Crystal, Space group, Case, Theory, "Nearest-neighbor distance of Ga in bulk, q = -1 [angstrom]", "net charge on the gallium atom from Löwdin population analysis, for the bulk defect with total charge -1 [e]"
Ge, No. 227, "Ge-site Ga impurity at the 90-degree Shockley partial dislocation, Burgers vector 1/6⟨112⟩, line along ⟨110⟩, glide plane (111), core structure: glide set, with the single-period reconstruction, one defect per 16.1 Å of line", DFT-r2SCAN, 2.43, -0.12